hybrid DFT (HSE06) predicts that interstitial-type H defect near the boundary of non-crystalline La<sub>2</sub>O<sub>3</sub> on non-crystalline SiO<sub>2</sub> (distance to interface 2 = 1.6 Å, in a-La<sub>2</sub>O<sub>3</sub>, local coordination 1 La + 1 O at q = +1, 3 La at q = -1) (remark: one site in one model; the H stays a proton, with its electrons on the stack's own atoms; this method missed its lab check) has an isotropic 139La hyperfine parameter at the most spin-polarized atom in charge state 0 of 385.7 MHz.